Simulation summary

formula; space group; case; functional; remark; result
amorphous Ga-Zn-O with Ga:Zn = 1:5; -; "Zn atom (bonded to 4 O; 3.00 Å from the defect) at an O vacancy (charge +2; the missing O was bonded to 4 Zn; nearest metals Zn at 2.1 Å, Zn at 2.4 Å, Zn at 2.6 Å, Zn at 3.0 Å and Ga at 3.2 Å)"; r2SCAN meta-GGA; "not checked against measurements; a learned potential made the glass; includes a lasting rearrangement of the glass; without the cell's charged background, about 0.2 eV higher per unit of positive charge; with the core hole its sign may differ"; "initial-state Zn 1s binding-energy shift (relative to its element's mean in the defect-free film) 0.65 eV; initial-state Zn 1s binding-energy shift (relative to the same atom without the defect) 0.38 eV"
Ni3Si; Pm-3m; Pt substitutional on Si (PtSi), chemical-potential range limited by precipitation of the pure elements or by vacancies forming spontaneously, without other compounds as competing phases; optB86b-vdW on r2SCAN geometries; not checked against measurements; "solution energy (Ni-rich, Pt from bulk Pt) 0.71 eV; solution energy (Si-rich, Pt from bulk Pt) 2.52 eV"
AlN in the NaCl (B1) structure containing 8.33% lithium and 8.33% tantalum on the metal sites; -; relaxed lattice parameters and positions (zero stress), one Al40Li4Ta4N48 SQS, no configurational averaging; DFT-LDA; not checked against measurements; lattice constant a 4.063 Å
an O vacancy near the interface of GeO2 on Ge(001) (model 2); -; 1.5 Å into the Ge from interface 1, total charge 0, reaction: Ge-Ge + H2O → Ge-OH + H-Ge; HISS + transition-state theory with a kT/h prefactor; "one path at one site in one model; not checked against measurements"; "log10 of the zero-point-corrected forward rate per second (at 125 °C) -13.8; log10 of the zero-point-corrected forward rate per second (at 400 °C) -2.7"
wurtzite AlN alloyed with Y at 33.3% of the cation sites; -; (0001) layer under equibiaxial strain of +1%, one Al32Y16N48 special quasi-random cell, domain-wall-free polarity inversion through the h-BN-like layered structure; r2SCAN meta-GGA; not checked against measurements; "switching barrier 284.7 meV per formula unit; energy of the reversed state relative to the start, with the dopants left in place 0.9 meV per formula unit"
C; Fd-3m; Al on C's site next to O on C's site, charge -2, spin 1/2, about C1 symmetry, nucleus: C with 1 O at 1.29 Å and 3 C at 1.50 to 1.53 Å, 3.0 Å from the atom with the most spin; r2SCAN on HSE06 geometries; in a test radical the isotropic part was over 25% off the all-electron value; "isotropic ¹³C hyperfine coupling a 29.4 MHz; axial ¹³C hyperfine coupling b (A∥ = a + 2b) 4.62 MHz"
SiO2/4H-SiC(11-20); -; "Si atom (bonded to 4 C at 1.87 to 1.93 Å; 3.0 Å from the defect's centre; 3.8 Å into the 4H-SiC from the interface) at a Si vacancy (charge +1; spin moment 1 μB; 2.2 Å into the 4H-SiC from the interface) in a stack"; PBEsol ΔSCF on HSE06 geometries; "atoms' shifts narrowly missed their lab check; one small model of the interface; the mean of any spin-split line; includes a wider rearrangement of the stack; atoms move off their sites; the frozen core made Si's shifts 12% too large in test molecules"; core-level Si 2p binding-energy shift (relative to the same atom without the defect) 0.46 eV
Cl in fcc Rh (at the Σ3 (111)[1-10] coherent twin STGB); -; solute in place of Rh, solute density per area 1.33 nm⁻²; r2SCAN meta-GGA; -; "shortest Cl-Rh distance 2.35 Å; Bader charge of the Cl solute -0.40 e; expansion normal to the boundary, relative to the clean one 0.03 Å"
hydroxylated hexagonal La2O3(0001), with 10.0 OH per nm²; -; "Zr atom (in Cl3Zr; bonded to 3 Cl, and to 3 O of the surface) of the adsorbed product of the step O-H* + ZrCl4 → O-ZrCl3* + HCl, coverage 0.83 per nm²"; r2SCAN+rVV10; "one of several forms of this termination; the surface is metastable, as it has a lower form; the product may have lower forms"; "shortest bond length Zr-Cl 2.49 Å; longest bond length Zr-Cl 2.52 Å; shortest bond length Zr-O (to the surface) 1.94 Å; longest bond length Zr-O (to the surface) 2.21 Å; height above the adsorbate-free surface's top heavy atom 0.9 Å"
amorphous In-Ga-O with In:Ga = 2:1; -; "O atom (of a hydroxyl; neighbours Ga at 1.90 Å (which has 5 O), In at 2.08 Å (5 O); H at 0.987 Å; 0.99 Å from the defect) at interstitial H (charge +1; as a hydroxyl; nearest metals Ga at 2.5 Å, In at 2.7 Å, In at 2.8 Å, Ga at 3.1 Å and In at 3.1 Å)"; LAK ΔSCF on r2SCAN geometries; "a learned potential made the glass; includes a lasting rearrangement of the glass; without the cell's charged background, about 0.2 eV higher per unit of positive charge"; core-level O 1s binding-energy shift (relative to its element's mean in the defect-free film) 1.95 eV
ordered GeSe0.25S0.75; P-1; C interstitial (C_i), ordered phase of the alloy; r2SCAN+rVV10 with HSE06 band edges; "a lower state may be missing; a charge may not be stable"; "transition level above valence band (+2/+1) 0.24 eV; transition level below conduction band (+2/+1) 1.38 eV; transition level above valence band (+1/0) 0.44 eV; transition level below conduction band (+1/0) 1.17 eV; transition level above valence band (0/-1) 0.47 eV; transition level below conduction band (0/-1) 1.15 eV"
near-interface O vacancy complexed with 2 F atoms at Si4O5N2/Si(001); -; 0.6 angstroms inside the silicon from interface 2; HISS; "one site in one model; one charge is only metastable; the same calculation in HSE06 missed its lab check"; transition level above valence band of Si (+1/0) -0.21 eV
free-standing pristine monolayer 1H-MoTe2; -; -; r2SCAN+rVV10; -; in-plane lattice constant 3.545 Å
a-InGaZnO4 (cooling rate 270 K/ps); -; "O atom (bonded to 2 Ga; to 2 Ga and 1 Zn without the defect; 2.06 Å from the defect) at interstitial H (charge -1; as a hydroxyl; nearest metals Zn at 2.3 Å, Zn at 2.4 Å, In at 3.0 Å, Ga at 3.0 Å and In at 3.0 Å)"; HSE06 on r2SCAN geometries; "such values missed their lab check; a learned potential made the glass; metals trap two of the electrons, and in HSE06 such forms are almost never as stable as charge +1"; quadrupole coupling C_Q of ¹⁷O -5.69 MHz
Ti5Si3; P6_3/mcm; C bound to the Si vacancy, C with 6 Ti neighbors, incl. vacancy formation, μ_C from diamond, μ_Si from pure Si; PBEsol on rescaled r2SCAN geometries; not checked against measurements; solution energy (without zero-point energy) 1.94 eV
wurtzite GaN; -; Zn substitutional on Ga next to a Be substitutional on Ga (ZnGa–BeGa), charge -1, spin 1/2, about C1 symmetry, nucleus: Ga with 4 N at 1.93 to 1.96 Å, 1.96 Å from the atom with the most spin; HSE06 hybrid DFT; the isotropic part lacks core polarization; "principal ⁶⁹Ga hyperfine value (smallest in size) -90.5 MHz; principal ⁶⁹Ga hyperfine value (middle in size) -97.1 MHz; principal ⁶⁹Ga hyperfine value (largest in size) -99.6 MHz"
amorphous Ga-Zn oxide (Ga:Zn = 1:2); -; "hydroxyl's O at interstitial H (charge -1; with two electrons trapped on metals)"; r2SCAN ΔSCF; "a learned potential made the glass; some sites may ionize in a larger cell; some sites aren't minima in HSE06; most sites include a lasting rearrangement of the glass; most sites are probably less stable than at charge +1"; scatter (1σ) of the core-level O 1s binding-energy shift (over 32 sites) 0.55 eV
zinc-blende GaAs; F-43m; Zn migration by the interstitial mechanism, path: the lowest for long-range travel, charge 0; DFT (PBEsol); "a rival form or path lies close; the same calculation in r2SCAN missed its lab check"; "migration volume (positive if pressure raises the barrier) 0.5 Å³; slope of the migration barrier with tensile biaxial strain in the (001) plane (minimum over orientations) -27 meV/%; slope of the migration barrier with tensile biaxial strain in the (001) plane (maximum over orientations) 48 meV/%; slope of the migration barrier with tensile strain under uniaxial stress along [110] (minimum over orientations) -23 meV/%; slope of the migration barrier with tensile strain under uniaxial stress along [110] (maximum over orientations) 24 meV/%"
amorphous In-Zn-O with In:Zn = 2:1; -; O atom (neighbours Zn at 2.12 Å (which has 4 O), In at 2.12 Å (6 O), In at 2.19 Å (6 O), In at 2.30 Å (6 O)), pristine structure from quench run 6, 1 eV line broadening, absolute energy scale set by the measured peak of ZnO; LAK with a full core hole on r2SCAN geometries; "such values missed their lab check; a learned potential made the glass"; "onset of the O K-edge absorption (where the cross-section reaches 0.25 Mb) 531.64 eV; centroid of the O K-edge absorption (over 528 to 548 eV) 538.15 eV; peak energy of the O K-edge absorption (1st of 3 peaks) 533.3 eV; peak energy of the O K-edge absorption (2nd of 3 peaks) 537.4 eV; peak energy of the O K-edge absorption (3rd of 3 peaks) 540.4 eV"
Y,Ta:Hf0.5Zr0.5O2, orthorhombic Pbcn, 6.25% Y + 6.25% Ta on cation sites; -; in-plane cell vectors of the polar phase's (001) plane scaled by -2% biaxial strain, own orientation of lowest energy, one special quasi-random Hf14Zr14Y2Ta2O64 cell; r2SCAN+rVV10; -; "effective coordination number of Ta 5.6; mean bond length of Ta 1.981 Å; effective coordination number of O 2.8; mean bond length of O 2.078 Å"
one F atom on a suspended h-BN monolayer with a six-atom vacancy formed by removing one ring; -; -; r2SCAN+rVV10; "r2SCAN+rVV10 missed the one such barrier measured; the top is no saddle, but the path's highest minimum"; "energy relative to the free atom (at the transition state for passing through) -5.57 eV; energy relative to ½ F2 (at the transition state for passing through) -4.73 eV; energy relative to an adatom on the pristine sheet (at the transition state for passing through) -3.94 eV"
aqueous cleavage of the Si-C bond of SiF3-CH2SiH3 (a cluster model of SiC or SiCO) by OH⁻ with N(CH3)4⁺; -; microsolvated by 3 additional H2O, c(preassociated etchant) = 1 mol/L, associative path; ωB97M-V/C-PCM//B3LYP-D4; "this method missed its lab check; the change with temperature is unreliable"; log10 of the Eyring rate per bond in s⁻¹ (80 °C, 1 mol/L of preassociated etchant) -7.5
interstitial H near the interface of nitrided SiO2 on Si(110); -; 5.1 Å inside a-SiO2 from interface 2, coordinated by 1 O (q = +1) or 1 Si (q = -1); HISS; "one site in one model; shallow levels aren't counted; its depth differs with its charge"; "stable charge with the Fermi level at the VBM of Si 1 e; stable charge with the Fermi level at the CBM of Si -1 e"
gas-phase dissociative electron attachment e⁻ + Si(OMe)3(dmae) → Si(OMe)2(dmae) + OCH3⁻; -; dmae: 2-dimethylaminoethoxo; B2GP-PLYP-D3(BJ)//ωB97X-D3(BJ); not checked against measurements; thermochemical threshold energy at 0 K 3.65 eV
W self-diffusion along the Σ11 (332)[1-10] symmetric tilt grain boundary in bcc W; -; -; DFT (PBEsol); the same calculation in r2SCAN missed its lab check; "migration barrier of the W vacancy (along [1-10]) 1.44 eV; migration barrier of the W vacancy (along [11-3]) 1.23 eV; migration barrier of the W self-interstitial (along [1-10]) 0.97 eV; migration barrier of the W self-interstitial (along [11-3]) 0.60 eV"
the transition state for diffusion of P into the Pd(100) surface; -; 1.6 P atoms/nm², between its most stable site on the surface and that up to 2.15 Å deep; rev-vdW-DF2; the saddle leads to a state with a displaced host atom; distance from P to the nearest Pd 2.18 Å
Si–C acid hydrolysis by H3O⁺(aq) in SiC or SiCO modeled as a Si(OH)3-CH2Si(OH)3 cluster; -; dissociative route in 1 M etchant with 3 extra explicit solvent waters; ωB97M-V/C-PCM//B3LYP-D4; "this method missed its lab check; probably too high, as the hydronium must stay beside the bond"; "Gibbs energy of the reactant complex relative to the separated reactants (25 °C) 32.5 kJ/mol; Gibbs energy of the first transition state relative to the separated reactants (H transfer, 25 °C) 166.7 kJ/mol; Gibbs energy of the first intermediate relative to the separated reactants (with the bond whole, 25 °C) 135.2 kJ/mol; Gibbs energy of the second transition state relative to the separated reactants (Si-C breaks and H transfer, 25 °C) 152.0 kJ/mol; Gibbs energy of the second intermediate relative to the separated reactants (with the bond broken and nothing in its place, 25 °C) 133.3 kJ/mol; Gibbs energy of the product complex relative to the separated reactants (25 °C) -50.1 kJ/mol"
BN; F-43m; O on N's site next to a vacancy of N, in the lowest form on its migration path; r2SCAN meta-GGA; "the pair may not be bound; a rival form or path lies close; not checked against measurements"; "relaxation volume (charge +2, Fermi level at the valence band top) 0.0 Å³; relaxation volume (charge +2, Fermi level at the conduction band bottom) 1.1 Å³"
bare InAs(110); -; "surface In atom (bonded to 3 As, and to O of the adsorbate; 0.2 Å below the adsorbate-free surface's top heavy atom) beside the adsorbed product of the step H2O → OH* + H* (H2O dissociates at a bond to H), coverage 0.64 per nm²"; r2SCAN ΔSCF on r2SCAN+rVV10 geometries; "its lab check passed, but had no case like this; the product may have lower forms"; "core-level In 3d5/2 binding-energy shift (relative to the substrate's own line) -0.27 eV; initial-state part of the In 3d5/2 shift (relative to the substrate's own line) -0.64 eV; final-state (screening) part of the In 3d5/2 shift (relative to the substrate's own line) 0.37 eV"
single Cr atom adsorbed on Al(110); -; -; transition-state theory on PBEsol with r2SCAN+rVV10's prefactor; "the same calculation in r2SCAN+rVV10 missed its lab check on barriers; the adatom is metastable, as it's lower once it enters or rearranges the surface"; "rate per path of hopping in the second easiest direction (25 °C) 1.7e-12 s⁻¹; rate per path of hopping in the second easiest direction (100 °C) 1.4e-07 s⁻¹; rate per path of hopping in the second easiest direction (250 °C) 0.057 s⁻¹; rate per path of hopping in the second easiest direction (400 °C) 74 s⁻¹"
single titanium adatom on copper (110) subjected to 1.5% in-plane biaxial compression; -; -; transition-state theory on RPBE with r2SCAN+rVV10's prefactor; not checked against measurements; "rate per path of hopping in the second easiest direction (25 °C) 1.3e-12 s⁻¹; rate per path of hopping in the second easiest direction (100 °C) 1.1e-07 s⁻¹; rate per path of hopping in the second easiest direction (250 °C) 0.050 s⁻¹; rate per path of hopping in the second easiest direction (400 °C) 67 s⁻¹"
ordered Hf0.5Zr0.5O2; Pc; N substitutional on O next to an Al substitutional on Hf (NO–AlHf), polar orthorhombic phase, Hf and Zr in alternate (001) planes, charge +3, spin 1/2, on the O site with 2 Hf and 1 Zr at a mean 2.11 Å, about C1 symmetry, nucleus: Al with 4 O at 1.79 to 1.89 Å, 1 N at 1.94 Å, 1 Hf at 2.91 Å and 1 Zr at 2.93 Å, part of the defect, 1.94 Å from the atom with the most spin; DD-PBE0 on HSE06 geometries; the isotropic part lacks core polarization; "isotropic ²⁷Al hyperfine coupling a 33.9 MHz; axial ²⁷Al hyperfine coupling b (A∥ = a + 2b) 5.20 MHz"